Simulation summary

rVV10 run on R-niobia finished: theoretical smallest direct gap = 2.745 eV [experimental value: Nb2O5 (orthorhombic, Pbam): band gap = 3.5 eV]